Bi₂₄V₂O₄₁ (space group P222, no. 16), Co atom occupying a Bi lattice site (Co_Bi) by r2SCAN, against HSE06's band edges → donor energy level below the bottom of the conduction band 2.18 eV, energy of the defect's acceptor level (E_VBM = 0) 1.85 eV, ionization energy of the deepest defect level, measured from the nearer band edge 0.95 eV, classical barrier for nonradiative carrier capture 0.03 eV